r2SCAN run on CoNiSi (Pnma, #62) finished: volume = 10.6 A^3/atom
r2SCAN+rVV10 run on BaAu2Te2 (Fmmm), (113) surface (remark: perhaps lowered by a distortion) finished: E_surf = 0.44 J/m2
r2SCAN run on Ba₃O₇Te₂ (P1̄, #2) finished: magnetization M = 0.00 μB per atom
r2SCAN+U run on Ni2NbBO6 (Pnma) finished: maximum local magnetic moment = 1.69 μB, magnetization = 0.00 T, min(E_non-FM) − E_FM = -2 meV per magnetic atom
r2SCAN+U run on AlCa₈O₁₆V₃ (P1̄, #2) finished: volume = 11.7 A^3/atom
r2SCAN+rVV10 run on (100)-oriented Cl₂InTl surface (P2₁3, #198) finished: ionization potential (IP) = 5.10 eV
derived from HSE06, and from the study of self-trapping (r2SCAN, with the carrier's self-interaction removed), with any spin-orbit correction run on Ba₄Mo₃O₁₅Se (P1, #1) finished: calculated separation of the self-trapped hole level from the CBM (any SOC correction included in the gap) = 2.36 eV
r2SCAN run on MgZnTe2 (I-42d), (100) surface finished: E_surf = 0.45 J/m2
r2SCAN run on (0001)-oriented Al₂C₂Ta₃ surface (R3̄m, #166) (remark: on (0001), nearest to Al) finished: activation barrier E_a for H₂O(ads) dissociation calculated with the r2SCAN functional = 0.33 eV, r2SCAN saddle-point energy for H₂O dissociation = -0.56 eV
r2SCAN run on (110)-oriented Au₃Sb₄Sm₃ surface (I4̄3d, #220) finished: non-dissociative NH₃ adsorption energy with the r2SCAN functional = -1.24 eV
HSE06 run on kotoite-type trimagnesium diborate finished: calculated direct gap E_g^dir = 7.75 eV
HSE06 run on LaZr3N5 (C2/m) finished: calculated direct gap E_g^dir = 0.72 eV, calculated electronic band gap E_g with SOC included = 0.50 eV